Simulation summary

When B hopping along Si²⁺-Si³⁺-O at a Si(001)/SiO2 interface, model B (entry 6: Si-Si 2.32 Å, Si-O-Si 137°) at +6.0% strain is calculated with PET-MAD (a learned potential), the energy after the jump minus energy before is 0.502 eV and the migration energy barrier is 1.68 eV.
We ran HSE06 (CP2K, on a learned potential's structure) on P hopping along Si³⁺-O-Si⁴⁺ at a Si(110)/SiO2 interface, model C (across 5: Si-O-Si 132°) and found that its energy after the jump minus energy before is 0.203 eV and its migration energy barrier is 1.70 eV.
We ran PET-MAD (a learned potential) on O hopping along Si³⁺-Si³⁺-O at a Si(001)/SiO2 interface, model B (entry 3: Si-Si 2.26 Å, Si-O-Si 128°) and found that its energy after the jump minus energy before is 5.92 eV and its migration energy barrier is 6.48 eV.
We ran PET-MAD (a learned potential) on Pt hopping along Si³⁺-O-Si⁴⁺ at a Si(110)/SiO2 interface, model G (across 18: Si-O-Si 140°) at -0.1% strain and found that its energy after the jump minus energy before is 1.99 eV and its migration energy barrier is 2.71 eV.
When N hopping along O-Si⁴⁺-O at a Si(001)/SiO2 interface, model B (around 31: Si-O-Si 157° and 141°) is calculated with PET-MAD (a learned potential), the energy after the jump minus energy before is 0.658 eV and the migration energy barrier is 2.13 eV.
We ran PET-MAD (a learned potential) on Tl hopping along O-Si⁴⁺-O at a Si(001)/SiO2 interface, model A (around 24: Si-O-Si 148° and 119°) and found that its energy after the jump minus energy before is -3.18 eV and its migration energy barrier is 0.0414 eV.
When B hopping along CH2(for O)-Si⁴⁺-NH(for O) at a thick rough Si(001)/SiO2 interface, model C (around 24: Si-O-Si 136° and 125°) at -2.0% strain with charge +1 is calculated with PET-MAD (a learned potential), the energy after the jump minus energy before is -0.621 eV and the migration energy barrier is 2.08 eV.
We ran HSE on B hopping along Si¹⁺-Si¹⁺-CH2(for O) at a Si(110)/SiO2 interface, model A (entry 30: Si-Si 2.36 Å, Si-O-Si 143°) at -1.2% strain and found that its energy after the jump minus energy before is 0.0662 eV and its migration energy barrier is 0.92 eV.